DFT results

ordered Ga₀.₅Al₀.₅P [R3̄m], biaxial ε_∥ = +1%, (0001) plane by r2SCAN (remark: without LO-TO splitting) => highest Γ-point phonon frequency 464 cm^-1
Sb₂Se₂Te [R3̄m] by LDA (remark: without LO-TO splitting) => highest Γ-point phonon frequency 191 cm^-1